Calculated properties

gas-phase reaction LaCp2(iPr) → LaCp2 + iPr
functional: ωB97M-V//PBE0-D3(BJ)
remark: not checked against measurements
G(products) − G(reactants) at 700 K and 1 bar: 96 kJ mol⁻¹